Simulation summary

- strontium indium sulfide [Cccm, no. 66]: DFT-HSE06 theoretical band gap 3.25 eV
- Ca2ErTaO6 [R3, no. 146]: DFT-r2SCAN (remark: 4f levels left out) theoretical band gap 5.23 eV
- ordered PbZr0.5Ti0.5O3 [I4mm, no. 107]: DFT-HSE06 theoretical band gap 3.40 eV
- KLiTa2W16Se6S30 [P-3m1]: DFT-HSE06 theoretical band gap 1.75 eV
- PbBiVO5 [P-1, no. 2]: DFT-HSE06 theoretical band gap 3.87 eV
- BiIn2O3F3 [Pnma, no. 62]: r²SCAN+rVV10 theoretical band gap 3.54 eV
- GdY2Sc2ZrO8(O2)2 [Cm]: DFT-HSE06 theoretical band gap 2.78 eV
- Ni3Al2Ge [P-3m1, no. 164]: DFT-r2SCAN theoretical band gap 0.00 eV